Simulation summary

bare NiSi(010), in the setting Pnma, whose b is the shortest axis, C atom (in C2H3O; bonded to 3 H and C) of reacted acetic acid (split into C2H3O (on Ni and Si) and OH (on Si)), coverage 0.89 per nm²; r2SCAN ΔSCF on r2SCAN+rVV10 geometries (remark: its lab check passed, but had no case like this; the thin slab distorts; the surface is metastable, as it has a lower form; other products may be lower); C 1s core-level binding energy relative to E$_F$ (calibrated against one experimental peak) 284.24 eV